Simulation summary

Si(100)-(2×1), with one H on each dimer atom, gain peak (mostly the antisymmetric deformation of CH3 bonded to O) in the infrared difference spectrum (after less before, reacting groups only, field normal to the surface, 20 cm-1 line width) of the step Si-H* + SiPh(OMe)3 → Si-SiPh(OMe)2* + MeOH, 1.2 nm² cell by r2SCAN+rVV10 (remark: the product may have lower forms) => harmonic wavenumber 1482 cm-1
α-cristobalite SiO2(101) with 4.9 single silanols per nm², reaction O-InMe2* + MeOH → O-InMe(OMe)* + CH4 (co-reactant's ligand exchange; following O-H* + InMe3 → O-InMe2* + CH4; the grafted In is bonded to one O and one OH of the surface), 1.63 nm² cell by HSE06-D3(BJ)//r2SCAN+rVV10 (remark: r2SCAN+rVV10 missed its lab check on barriers) => activation barrier (from the adsorbed state) 1.27 eV, transition-state energy (relative to the separated reactants) 0.38 eV, reverse barrier (from the adsorbed products) 1.41 eV
capacitor stack at 0 V (film: wurtzite Al0.67Sc0.33N (0001), both electrodes: Ru (0001)), 8 cation planes thick, ordered alloy with zigzag chains of the rarer cation, hcp Ru strained to fit the film, abrupt single-domain model, with 2/3 N added for each outermost cation at its top interface, polarized toward the top interface, at the interface that the polarization points toward by r2SCAN+rVV10 (remark: not checked against measurements) => areal density of contacts from the film's N to the electrode's Ru 21.7 per nm², shortest length of contacts from the film's N to the electrode's Ru 1.95 Å, mean length of contacts from the film's N to the electrode's Ru 2.00 Å, areal density of contacts from the film's Sc to the electrode's Ru 13.3 per nm², shortest length of contacts from the film's Sc to the electrode's Ru 2.93 Å, mean length of contacts from the film's Sc to the electrode's Ru 3.40 Å
Ir (Fm-3m), Al-F pair (Al on Ir's site and F off-centre on a vacant Ir site), 108-site supercell by PBEsol on rescaled r2SCAN geometries (remark: not checked against measurements; may include binding to the vacancy beside F; only an order of magnitude, with no vibrational entropy) => log10 of the equilibrium pairing constant (the pairs' concentration over the product of the lone atoms', all per host atom, in dilute solution at 100 °C) 12.4, log10 of the equilibrium pairing constant (the pairs' concentration over the product of the lone atoms', all per host atom, in dilute solution at 400 °C) 7.1
alpha-Al2O3 (R-3c), Cl on O's site next to Si on Al's site, charge +1, spin 1/2, about C1 symmetry, nucleus: O with 1 Si at 1.73 Å and 3 Al at 1.87 to 2.18 Å, 1.73 Å from the atom with the most spin by r2SCAN on HSE06 geometries (remark: this charge is never the stable one; in a test radical the isotropic part was over 25% off the all-electron value) => isotropic ¹⁷O hyperfine coupling a -71.7 MHz, axial ¹⁷O hyperfine coupling b (A∥ = a + 2b) -7.14 MHz
clean InP(111)A-2×2, reaction Ga(CH3)3(g) → Ga(CH3)2* + CH3* (dissociative adsorption; Ga(CH3)2 goes to the P atom and CH3 to the In atom) at two bonded surface atoms (bare In and bare P), 1.80 nm² cell by transition-state theory on HSE06-D3(BJ)//r2SCAN+rVV10 (remark: r2SCAN+rVV10 missed its lab check on barriers) => log10 of the rate of crossing the barrier in s⁻¹ (from the gas at 1 Torr, per free site, 400 °C) 4.4, log10 of the rate of crossing the barrier in s⁻¹ (from the gas at 1 Torr, per free site, 550 °C) 3.5, log10 of the rate of crossing the barrier in s⁻¹ (from the gas at 1 Torr, per free site, 700 °C) 2.9, log10 of the rate constant of crossing the barrier in s⁻¹ (from the adsorbed state, 400 °C) 10.3, log10 of the rate constant of crossing the barrier in s⁻¹ (from the adsorbed state, 550 °C) 10.6, log10 of the rate constant of crossing the barrier in s⁻¹ (from the adsorbed state, 700 °C) 10.7
reaction AlH3(N(CH3)3)* → AlH3* + N(CH3)3* on Al/Sc-terminated Al3Sc(111) precovered with 3.4 N(CH3)2 per nm², 1.16 nm² surface supercell by harmonic transition-state theory on optB88-vdW//rev-vdW-DF2 (remark: the same calculation in rev-vdW-DF2 missed its lab check on clean surfaces' barriers; the layer rearranges into a higher form than its reference, and a lower one may exist; an adsorbed state may be short-lived; only an estimate, as no saddle converged; may be too fast, as any rise to the separated fragments isn't counted) => log10 of the forward rate constant in s⁻¹ (200 °C) 9.4, log10 of the forward rate constant in s⁻¹ (300 °C) 10.1, log10 of the forward rate constant in s⁻¹ (400 °C) 10.6
orthorhombic nickel monosilicide (Pnma, orthorhombic), Ir in solid solution, Δμ_i ≤ 0 and vacancy E_f ≥ 0 as the only bounds on the rich limits, no limits from other compounds by PBEsol on r2SCAN geometries (remark: the same calculation in r2SCAN missed its lab check) => equilibrium activation energy of diffusion by Ni vacancies, from its most stable site (Ni-rich) 4.80 eV, equilibrium activation energy of diffusion by Ni vacancies, from its most stable site (Si-rich) 3.62 eV
hexagonal rhenium (P63/mmc, hexagonal), vacancy-mediated migration of rhodium, on the Re sublattice, in a pair with one Re vacancy by optB86b-vdW on r2SCAN geometries (remark: not checked against measurements) => migration barrier (in all three dimensions) 2.04 eV, top of the highest hop in which the guest moves (above the lowest guest-vacancy pair) 2.04 eV, solute-vacancy binding energy (positive if they attract) 0.05 eV
amorphous indium gallium zinc oxide with an atomic ratio of In:Ga:Zn = 5:1:6, O atom (bonded to 2 In and 2 Zn; 3.63 Å from the defect) at an O vacancy holding one H (charge +1; as H on metal; the missing O was bonded to 3 In and 1 Zn; nearest metals Zn at 2.0 Å, In at 2.3 Å, In at 2.4 Å, In at 2.8 Å and In at 2.8 Å) by r2SCAN meta-GGA (remark: such values missed their lab check; a learned potential made the glass) => quadrupole coupling C_Q of ¹⁷O 2.57 MHz, field-gradient asymmetry η 0.44
the reaction Al(CH3)3* → Al(CH3)2* + CH3* on Al/Rh-terminated RhAl(110) precovered with 3.0 CH2CHCH2 per nm², 1.01 nm² cell by optB88-vdW//rev-vdW-DF2 (remark: this method puts whole depositions too far uphill) => reaction energy (each species adsorbed separately) -0.50 eV
clean (-111) surface of monoclinic ZrO2, ordered monolayer of the phosphonic acid C6H6F9O3P (R-PO(OH)2 → RPO3H* + H*, R = 1H,1H,2H,2H-perfluorohexyl, H* on a surface anion) by BEEF-vdW on rev-vdW-DF2 geometries (remark: this kind of calculation missed its lab check; at one density or more, protons moved, so the layer isn't quite the equation's product) => packing density with the lowest energy per molecule (out of 2.25 and 3.38) 2.25 molecules/nm²